| crystal | space group | case | theory | remark | result | experiment |
|---|---|---|---|---|---|---|
| ordered ScAl$_{0.5}$Ga$_{0.5}$O$_{3}$ | R3, no. 146 | - | MACE-MPA-0 (machine-learned potential) | - | bulk modulus 175 GPa | - |
| CoCu$_{2}$Ti(110) surface | P4mm, no. 99 | 8.6 Å thick film | DFT (PBE) | - | density of states within about 0.2 eV of the Fermi level 0.514 states/eV per atom | - |
| HfSSe | P-3m1, no. 164 | - | PBE+D3(BJ) | - | lattice constant a 3.664 Å; lattice constant c 11.86 Å; density 6.976 g/cm³; mean distance to the nearest neighbour 2.583 Å; mean spacing of the layers 5.929 Å | a = 3.682 Å (CdI2 type) |
| hexagonal-diamond germanium(10-10) surface | - | H-terminated 6.9 Å slab | r2SCAN+rVV10 | - | ionization energy 4.62 eV | - |
| LiZr | P4/nmm, no. 129 | - | DFT (PBE) | - | density of states within about 0.4 eV of the Fermi level 0.790 states/eV per atom | - |
| AgInSn(11-20) surface | P3m1, no. 156 | 8.4 Å thick film | DFT-LDA | doubtful: it includes the strain energy of another functional's geometry | surface energy 0.50 J/m2 | - |
| ordered W$_{0.75}$Mo$_{0.25}$O$_{3}$ | P4, no. 75 | neutral vacancy on the tungsten sublattice (VW) (site 2 of 3), 32-atom cell, chemical potentials of the pure elements | DFT (r2SCAN) | doubtful: it includes the strain energy of another functional's geometry | formation energy 18.09 eV | - |
| In$_{2}$N$_{4}$ScY | C2/m, no. 12 | - | DFT (PBEsol) | - | lowest optical phonon at the zone centre (negative if imaginary) 118.7 cm⁻¹ | - |